Calculated properties

We ran hybrid DFT (HSE06) on Te incorporated on the Cl sublattice (Te_{Cl}) in Br5ClCs2Ta [I4mm, No. 107] (1/4 substitution) (remark: doubtful: it includes the strain energy of another functional's geometry) and found that its substitution energy is 1.24 eV.

We ran PET-OMAD-S (machine-learned potential) on Sc incorporated on the Y sublattice (Sc_{Y}) (site 1 of 2) in AsN2S2Y6 [C2/m, No. 12] (1/24 substitution) and found that its substitution energy is 0.23 eV.

We ran DFT (r2SCAN) on N substituting for S in Ta14AuS2 [R-3] (1 in 4) (remark: doubtful) and found that its substitution energy is 0.70 eV.

When La incorporated on the Ta sublattice (La_{Ta}) in 2Ha-Se2Ta (1/8 substitution) is calculated with rVV10, the substitution energy is -0.07 eV.